{"formula": "aqueous cleavage of the Si-O bond of Si(OH)-O at a corner of the cube Si8O12, whose other corners bear H (a cluster model of SiO2) by F⁻", "case": "3 extra explicit H2O, [etchant] = 1 M, associative pathway", "xc": "ωB97M-V/C-PCM//B3LYP-D4", "remark": "this method missed its lab check; the change with temperature is unreliable; B3LYP-D4 and ωB97M-V disagree, so the saddle may be misplaced", "decadic logarithm of the Eyring–Polanyi rate per bond in s⁻¹ at 80 °C with etchant at 1 mol dm⁻³": -5.2}
{"formula": "the gas-phase dissociative electron attachment e⁻ + FeCp(SiH3)(CO)2 → FeCp(SiH3)(CO)⁻ + CO", "xc": "ωB97M-V//ωB97X-D3(BJ)", "remark": "not checked against measurements; the double hybrid and the other functionals disagree", "0 K thermochemical limit for the reaction [eV]": 0.12}
{"formula": "α-quartz SiO2", "case": "substitutional Pt impurity at the Si site (Pt(Si)), charge-state-specific ground-state geometry", "xc": "HSE", "remark": "a doubtful state; the supercell may bias an open shell's anisotropy; depends on the cell's size; not checked against measurements", "CTL (0/-1) referenced to the valence band edge, cell volume changed hydrostatically by -1.5% [eV]": 3.306, "CTL (0/-1) referenced to the valence band edge, cell volume changed hydrostatically by +1.5% [eV]": 3.226, "thermodynamic transition level ε(0/-1) relative to the valence band maximum under -2% biaxial strain in the (001) plane [eV]": 3.356, "thermodynamic transition level ε(0/-1) relative to the valence band maximum under +2% biaxial strain in the (001) plane [eV]": 3.155, "(0/-1) charge transition level above the VBM at -1% strain under uniaxial stress along [100], most favorable defect orientation [eV]": 3.266, "(0/-1) charge transition level above the VBM at +1% strain under uniaxial stress along [100], most favorable defect orientation [eV]": 3.220}
{"formula": "amorphous indium gallium zinc oxide with an atomic ratio of In:Ga:Zn = 1:3:2", "case": "O atom (bonded to 3 In and 1 Ga; 3.72 Å from the defect) at an O vacancy holding two H (charge +2; as one H on metal and a hydroxyl; the missing O was bonded to 2 Ga and 1 Zn; nearest metals Ga at 1.7 Å, Zn at 1.9 Å, Ga at 2.5 Å, Ga at 3.1 Å and In at 3.5 Å)", "xc": "r²SCAN", "remark": "such values missed their lab check; a learned potential made the glass; the sign means little, as η is near 1", "¹⁷O C_Q [MHz]": 2.65, "EFG asymmetry parameter η": 0.93}